Simulation summary

TiWAs2 [Imm2] was studied in r2SCAN, where its C44 equals 98.2 GPa, its C55 equals 93.7 GPa and its C66 equals 169 GPa.
Within r2SCAN with spin–orbit coupling, Fr₂AuOH [P2₁/m, #11] is found to have a valence-band spin splitting Δv of 0.00 meV, a coefficient α of the SOC-induced valence-band spin splitting of 0.00 eV Å, a SOC-induced conduction-band spin splitting of 0.00 meV and a SOC-induced spin-splitting parameter α (conduction band) of 0.00 eV Å.
Cs2NpBr5Cl [I4mm] was studied in r2SCAN+rVV10, where its convex hull distance ΔE_hull equals 3 meV per atom, its cohesive energy (E_coh) equals 3.70 eV/atom, its D_calc equals 4.80 g/cm³ and its formation enthalpy with spin-orbit coupling equals -2.010 eV/atom.
Ba₂SrPd intermetallic [Immm, #71] was studied in r2SCAN+rVV10, where its volume-normalized absorption cross section of a small nanosphere in water (400–700 nm) equals 45 μm²/μm³ and its volume-normalized absorption cross section of a small nanosphere in water (700–1350 nm) equals 8.5 μm²/μm³.
CoTeI [Pmmn, #59] was studied in r2SCAN+rVV10, where its cell volume per atom equals 26.2 Å^3/atom.
KSr(BH₄)₃ [Pna2₁, #33] was studied in r2SCAN, where its K 3p electron count per atom (filled states) equals 6.0, its band center ε_3p − E_VBM of occupied K states equals -11.25 eV, its B 2p electron count per atom (filled states) equals 2.9, its band center ε_2p − E_VBM of occupied B states equals -0.94 eV, its H 1s electron count per atom (filled states) equals 1.0 and its band center ε_1s − E_VBM of occupied H states equals -2.11 eV.
Ba2Cu7Al12 [P-6] was studied in r2SCAN, where its Ba 5p electron count per atom (filled states) equals 5.9, its centroid of the occupied Ba 5p PDOS (EF = 0) equals -13.15 eV, its Cu 3d electron count per atom (filled states) equals 9.7, its centroid of the occupied Cu 3d PDOS (EF = 0) equals -3.83 eV, its Al 3p electron count per atom (filled states) equals 2.4 and its centroid of the occupied Al 3p PDOS (EF = 0) equals -3.49 eV.
La₂Ni₂Zn intermetallic [Cmmm, #65] was studied in r2SCAN, where its real part of the dielectric function at 633 nm equals -8.0 and its imaginary part of the dielectric function at 633 nm equals 22.
C₅H₄N₂O₇U [P2₁/c, #14] was studied in r2SCAN+rVV10 shifted to the HSE06 gap, where its long-wavelength index of refraction equals 1.81, its high-frequency dielectric constant equals 3.28, its n at 589 nm equals 1.85, its long-wavelength refractive-index anisotropy equals 0.234, its Δn at 589 nm equals 0.261 and its reciprocal dispersive power equals 28.
iron cobalt arsenide (FeCoAs₄) [P2/m, #10] was studied in r2SCAN, where its θCW equals 237 K.
Within r2SCAN, Mg₁₇CuZn₁₁ intermetallic [Cm, #8] is found to have an electric field gradient (EFG) Vzz at copper nuclei of -1.09 ×10²¹ V/m², a copper electric field gradient (EFG) asymmetry parameter of 0.17, a Cu quadrupolar coupling magnitude of 5.81 MHz and a max. NQR freq. (Cu) of 2.92 MHz.
magnesium nickel phosphide (Mg₂Ni₃P) [R3̄m, #166] was studied in r2SCAN, where its unscreened free-electron (Drude) plasma energy equals 4.97 eV, its lowest principal unscreened plasma frequency equals 3.63 eV, its energy of the lowest plasmon mode equals 18.46 eV, its localised surface plasmon Q factor (−ε1/ε2) for 633 nm light equals 0.39, its solar absorptance αs (opaque) equals 39 % and its T_vis of a 10 nm film equals 30 %.
alpha-Na₂CuP₂O₇ was studied in r2SCAN+U, where its average Bader charge of Na equals 0.90 e, its average Bader charge of Cu equals 1.29 e, its average Bader charge of P equals 3.86 e and its average Bader charge of O equals -1.54 e.
Nb3Se5 [P1] was studied in r2SCAN, where its Nb 4d electron count per atom (filled states) equals 4.2, its centroid of the occupied Nb 4d PDOS (EF = 0) equals -3.17 eV, its Se 4p electron count per atom (filled states) equals 4.3 and its centroid of the occupied Se 4p PDOS (EF = 0) equals -3.95 eV.
NpTe2Br2 [C2/m] was studied in HSE06, where its theoretical minimum direct band gap equals 0.94 eV.
Sm3Ru4Ge13 [Pm-3n] was studied in r2SCAN, where its E_form equals -0.43 eV/atom.
Within r2SCAN, stannite copper manganese tin selenide [I4̄2m, #121] is found to have a linear pressure coefficient of Eg of 30.1 meV/GPa, a theoretical volume deformation potential of the band gap aV of -1.82 eV, a theoretical derivative of the smallest direct gap with respect to ln V of -1.82 eV, a logarithmic volume derivative of the magnetic moment of 0.11 and a bulk modulus of 60.6 GPa.
LiGdSn [P63mc] was studied in r2SCAN, where its Sn 5p electron count per atom (filled states) equals 3.5 and its centroid of the occupied Sn 5p PDOS (EF = 0) equals -1.66 eV.
Within r2SCAN+rVV10, lanthanum indium selenide (La₂InSe) [Cmcm, #63] is found to have an electric field gradient (EFG) Vzz at indium nuclei of -6.52 ×10²¹ V/m², an indium electric field gradient (EFG) asymmetry parameter of 0.93, an In quadrupolar coupling magnitude of 122 MHz, a max. NQR freq. (In) of 18.8 MHz, an electric field gradient (EFG) Vzz at selenium nuclei of -5.91 ×10²¹ V/m² and a selenium electric field gradient (EFG) asymmetry parameter of 0.03.
Within r2SCAN+rVV10, lanthanum zinc sulfide (La₂ZnS₄) [Pnma, #62] is found to have a conduction-band density-of-states effective mass of 2.7 mₑ, an effective density of states at the conduction band edge at 300 K of 1.1e+20 cm⁻³, a CB1–CB2 separation of 0.00 eV, a hole effective mass mh* of 2.0 mₑ, a density of states effective mass of holes of 2.6 mₑ and a valence-band effective DOS at 300 K of 1.1e+20 cm⁻³.
BaCa₂Zn₆ intermetallic [P6/mmm, #191] was studied in r2SCAN, where its E_form equals -0.23 eV/atom.
Within r2SCAN, HfCoAl₃ intermetallic [Pnma, #62] is found to have an interband contribution to ε2 at 3 eV of 18 and an interband contribution to ε2 at 5 eV of 12.
BaSi₂TeO₈ [C2/m, #12] was studied in r2SCAN, where its electron effective mass m* equals 0.98 mₑ.
lithium lanthanum germanide (LiLaGe₂) [Pnma, #62] was studied in r2SCAN, where its unscreened free-electron (Drude) plasma energy equals 2.04 eV, its lowest principal unscreened plasma frequency equals 1.57 eV, its energy of the lowest plasmon mode equals 13.77 eV, its solar absorptance αs (opaque) equals 54 %, its T_vis of a 10 nm film equals 26 % and its spectral extent of optical hyperbolicity equals 0.00 eV.